crystal, space group, method, result
LuFe4B, P6/mmm, DFT-PBEsol, current-weighted electron mean free path at 300 K 5.8 nm; current polarization (j_maj − j_min)/(j_maj + j_min) 66 %
Co3Ir, Imm2, DFT-PBEsol, current-weighted electron mean free path at 300 K 6.1 nm; current polarization (j_maj − j_min)/(j_maj + j_min) 10 %
kagome Fe3Sn2, -, DFT-PBEsol, current-weighted electron mean free path at 300 K 5.0 nm; current polarization (j_maj − j_min)/(j_maj + j_min) 56 %
MnAu2, "I4/mmm, #139", DFT-PBEsol, current-weighted electron mean free path at 300 K 35 nm; current polarization (j_maj − j_min)/(j_maj + j_min) 69 %
GdRu2Si2, I4/mmm, DFT-PBEsol, current-weighted electron mean free path at 300 K 8.7 nm; current polarization (j_maj − j_min)/(j_maj + j_min) 22 %
TiCoPtZn, "F-43m, #216", DFT-PBEsol, current-weighted electron mean free path at 300 K 5.5 nm; current spin polarisation magnitude abs(P) 0.0 %
Heusler Ru2MnGa, -, DFT-PBEsol, current-weighted electron mean free path at 300 K 10 nm; current spin polarisation magnitude abs(P) 0.0 %
Fe3Co4Ge2, "P-3m1, #164", DFT-PBEsol, current-weighted electron mean free path at 300 K 15 nm; current polarization (j_maj − j_min)/(j_maj + j_min) 85 %
A15 elemental iron, -, DFT-PBEsol, current-weighted electron mean free path at 300 K 6.6 nm; current polarization (j_maj − j_min)/(j_maj + j_min) -17 %
Fe8Ni, "I4/mmm, #139", DFT-PBEsol, current-weighted electron mean free path at 300 K 12 nm; current polarization (j_maj − j_min)/(j_maj + j_min) 76 %
HoCo3Cu2, "P6/mmm, #191", DFT-PBEsol, current-weighted electron mean free path at 300 K 5.2 nm; current spin polarisation magnitude abs(P) 0.0 %
Ni5Ir, "P-62m, #189", DFT-PBEsol, current-weighted electron mean free path at 300 K 11 nm; current polarization (j_maj − j_min)/(j_maj + j_min) 63 %
γ′-Fe3PdN, -, DFT-PBEsol, current-weighted electron mean free path at 300 K 5.5 nm; current polarization (j_maj − j_min)/(j_maj + j_min) 32 %
EuBe13, "Fm-3c, #226", DFT-PBEsol, current-weighted electron mean free path at 300 K 17 nm; current polarization (j_maj − j_min)/(j_maj + j_min) -2 %
Fe7Ni, Im-3m, DFT-PBEsol, current-weighted electron mean free path at 300 K 13 nm; current polarization (j_maj − j_min)/(j_maj + j_min) 82 %
Fe6Ge2B, "P-62m, #189", DFT-PBEsol, current-weighted electron mean free path at 300 K 11 nm; current polarization (j_maj − j_min)/(j_maj + j_min) 91 %
L10 FeNi, "P4/mmm, #123", DFT-PBEsol, current-weighted electron mean free path at 300 K 48 nm; current polarization (j_maj − j_min)/(j_maj + j_min) 75 %
CoPt8, I4/mmm, DFT-PBEsol, current-weighted electron mean free path at 300 K 8.9 nm; current polarization (j_maj − j_min)/(j_maj + j_min) 41 %
MnCu7, "Fm-3m, #225", DFT-PBEsol, current-weighted electron mean free path at 300 K 15 nm; current spin polarisation magnitude abs(P) 0.0 %
FeNi3, "Pmmn, #59", DFT-PBEsol, current-weighted electron mean free path at 300 K 57 nm; current polarization (j_maj − j_min)/(j_maj + j_min) 95 %
CrNiAs, P-62m, DFT-PBEsol, current-weighted electron mean free path at 300 K 4.8 nm; current polarization (j_maj − j_min)/(j_maj + j_min) -35 %
D03 Fe3Ga, -, DFT-PBEsol, current-weighted electron mean free path at 300 K 16 nm; current polarization (j_maj − j_min)/(j_maj + j_min) 69 %
Fe3Co4, "I4/mmm, #139", DFT-PBEsol, current-weighted electron mean free path at 300 K 63 nm; current polarization (j_maj − j_min)/(j_maj + j_min) 96 %
Fe2NiPt3, Cmmm, DFT-PBEsol, current-weighted electron mean free path at 300 K 33 nm; current polarization (j_maj − j_min)/(j_maj + j_min) 91 %
L12 MnPt3, -, DFT-PBEsol, current-weighted electron mean free path at 300 K 14 nm; current polarization (j_maj − j_min)/(j_maj + j_min) 50 %
Co8Sn, "I4/mmm, #139", DFT-PBEsol, current-weighted electron mean free path at 300 K 27 nm; current polarization (j_maj − j_min)/(j_maj + j_min) 94 %
Fe3Pt2, "P4/mmm, #123", DFT-PBEsol, current-weighted electron mean free path at 300 K 31 nm; current polarization (j_maj − j_min)/(j_maj + j_min) 86 %